{"formula": "interstitial H near the interface of amorphous Al2O3 on SnO(001)", "case": "0.2 Å into the SnO from interface 1, bonded to 1 O at charge +1, bonded to 1 Sn at charge -1", "xc": "HSE06+D3(BJ)", "remark": "one site in one model; this method missed its lab check", "isotropic 119Sn hyperfine parameter at the most spin-polarized atom in charge state 0 [MHz]": -10193.9}